r2SCAN+rVV10 gives non-crystalline Al0.51Si0.49OxNy (N/(N+O) = 0.22) (remark: a learned potential made the glass) a cv (harmonic, 100 K) of 0.226 kJ/(kg K), a cv (harmonic, 150 K) of 0.389 kJ/(kg K), a cv (harmonic, 200 K) of 0.531 kJ/(kg K), a cv (harmonic, 250 K) of 0.652 kJ/(kg K), a cv (harmonic, 300 K) of 0.750 kJ/(kg K) and a cv (harmonic, 400 K) of 0.895 kJ/(kg K).
r2SCAN+rVV10 gives non-crystalline S67Si33 (remark: a learned potential made the glass) a cv (harmonic, 500 K) of 0.747 kJ/(kg K) and a cv (harmonic, 600 K) of 0.766 kJ/(kg K).